DFT results

Crystal, System, Functional, Remark, "net spin moment, q = 0 [Bohr magnetons]", "d_min of the C atom (bond to N, q = 0) [Å]", "Partial charge of the carbon atom from intrinsic atomic orbitals, charge state 0 [e]"
C on Si's site near the interface of nitrided SiO2 on the polar faces of 4H-SiC, "1.1 Å into the 4H-SiC from interface 2, the C face, (000-1), of 4H-SiC against nitrided SiO2, at a site bonded to 2 C + 2 N", HSE06, one site in one model, 0.00, 1.403, 0.37